First-principles data

* CoNbO4 [C2/m], (40-1) surface, no spin: r2SCAN+U surface energy σ 1.1 J/m^2
* monoclinic SnS₂O₆F₂(10-2) slab [P2₁/c]: r2SCAN+rVV10 surface energy σ 0.2 J/m^2